Simulation summary

At the diffusion Monte Carlo on cohesion (with LDA's fixed nodes) level, antifluorite beryllium carbide shows an E_coh (DMC) of 5.06 eV atom⁻¹. In experiments on it, the cohesive energy is 5.12 eV per atom (cubic, atomization energy from thermochemical data at 298 K).